DFT results

We ran r²SCAN on the (Hᵢ + Nᵢ) complex in Si (charge 0, C1 symmetry, local vibrational mode: the 4th highest of 4) (remark: the structure may be metastable in r2SCAN) and found that its isotope shift of the harmonic wavenumber (¹⁵N in place of ¹⁴N at the defect's N) is -5.7 cm-1.